First-principles data

Q: What does DFT (PBEsol) give for orthorhombic Cu5Ga [#65]?
A: The B_0 is 157 GPa.

Task: estimate the DFT (PBEsol) result for monoclinic RbKN2F [#12].
Answer: B_0 24 GPa